{"compound": "In3Ga2P2As3", "space_group": "Imm2", "method": "GGA-PBEsol", "formation energy referenced to the Imm2 phases of Ga5P2As3 and In5P2As3 [meV per atom]": 20.40}